Calculations on yttrium magnesium manganese oxide (Y₂MgMnO₆) (P2₁/c, No. 14) with r²SCAN+U yield a max. phonon frequency of 695 cm⁻¹, a frequency of the uppermost LO branch as q → 0 of 688 cm⁻¹, a phonon band center of 373 cm⁻¹, a Debye temperature from the mean lattice vibrational frequency of 716 K, a widest phononic band gap of 0 cm⁻¹ and a phonon zero-point energy E_ZP of 69.4 meV per atom.